The point defect As_Ga in gallium arsenide (GaAs) (charge +1, spin 1/2, about Td symmetry) was studied in r2SCAN on HSE06 geometries, where its net spin on all the As atoms equals 0.87 electrons and its net spin on all the Ga atoms equals 0.13 electrons.